MACE-MPA-0 (machine-learned potential) predicts that tetragonal BaSr2Ru3O9 (P4/mmm) has a C44 of 66.16 GPa, a ν_VRH of 0.343, a longitudinal wave speed c_L in a polycrystal of 6.124 km/s, a polycrystalline transverse sound velocity of 2.997 km/s and an elastic Debye temperature θ_D of 427.6 K. optB88-vdW gives trigonal HfZrTiTe6 (P3m1) ((0001) in-plane biaxial strain of +1.5%, no out-of-plane cell relaxation) a DOS within ~0.2 eV of E_F of 0.333 states/eV per atom, a strain energy per atom of 4.113 meV per atom and a half-trace of the in-plane stress tensor (compression negative) of 1.423 GPa. HSEsol gives Li2BiNbO6 (R3) a computed electronic band gap of 2.86 eV. MACE-MPA-0 (machine-learned potential) predicts that orthorhombic W2MoO9 (Cmmm) has a lowest q = 0 optical phonon frequency ν_opt (minus sign if imaginary) of -234.5 cm^-1. SevenNet-0 (machine-learned potential) predicts that rhombohedral AuAlO2 (R-3m) has a mean atomic volume of 11.5 Å3/atom. MACE-MPA-0+D3(BJ) (machine-learned potential) gives orthorhombic ZnInAlO4 (Imma) a formation energy of -2.21 eV per atom. r2SCAN+rVV10 predicts that HfGe2SiO8 (Pm) (+1.6% biaxial strain in the (001) plane) has a computed smallest direct gap of 2.426 eV. PBE+D3(BJ) gives α-titanium nitride bromide ((001) in-plane biaxial strain of +1.5%, no out-of-plane cell relaxation) a mean nearest-neighbour distance of 2.212 Å, a distance from titanium to the closest atom in its first coordination shell of 2.012 Å and a distance from titanium to the furthest atom in its first coordination sphere of 2.026 Å.